Calculated properties

crystal; case; functional; remark; result
Σ3 (112)[1-10] symmetric tilt grain boundary in bcc Fe; -; DFT (r2SCAN); "this method missed its lab check; r2SCAN probably overstates its magnetism; sensitive to the k-points"; "grain boundary energy 0.229 J/m²; excess volume per area 0.10 Å"
amorphous SiO2 (low density); one CH4 molecule, saddle point at a single cell's diffusion bottleneck, in an Si10O10 ring, centered 2.07 Å from the closest atom of the guest-free glass, closest contact d(H–O) = 2.31 Å; r²SCAN+rVV10; the glass is a bond-switching model; "Bader charge of the molecule 0.02 e; longest bond length in the molecule 1.090 Å; largest displacement of an atom of the glass 1.63 Å; strain energy of the glass 0.64 eV; strain energy that stays once the gas is removed 0.31 eV"